First-principles data

Q: What does r2SCAN meta-GGA give for BaHg2O2Cl2 [P4/mbm, no. 127]?
A: The Cl 3p orbital occupancy per atom is 5.8 and the band center ε_3p − E_VBM of occupied Cl states is -1.63 eV.

Task: estimate the r2SCAN meta-GGA result for La3Mg [C2/m, no. 12].
Answer: Im ε_inter at ħω = 0.5 eV 99, Im ε_inter at ħω = 0.75 eV 72, Im ε_inter at ħω = 1 eV 53, Im ε_inter at ħω = 1.25 eV 41, Im ε_inter at ħω = 1.5 eV 35 and Im ε_inter at ħω = 2 eV 22

Task: estimate the HSE06 hybrid DFT result for RhCu [R-3m, no. 166].
Answer: calculated E_gap 0.00 eV

Q: What does r2SCAN meta-GGA give for ordered ZrW0.5Mo1.5 [R-3m, no. 166]?
A: The cell volume per atom is 18.3 A^3/atom.